Computed values

C38-type MnAlGe
functional: r2SCAN+rVV10
D_calc: 5.81 g cm⁻³
E_hull (compound itself excluded from the hull): 3 meV/atom
E_coh per atom: 3.97 eV/atom
Fermi-level density of states: 0.30 per eV per atom
measured: density = 5.65 g/cm³ (tetragonal)

orthorhombic Y2URu2 (Pbam)
functional: r2SCAN meta-GGA
average volume per atom: 22.8 Å3/atom

tetragonal Cs3Tl2Pb (I4/mmm)
functional: GGA-PBE
magnetization M: 0.00 μB per atom

Mg4ReN5 (I4)
functional: r2SCAN meta-GGA
average volume per atom: 10.2 Å3/atom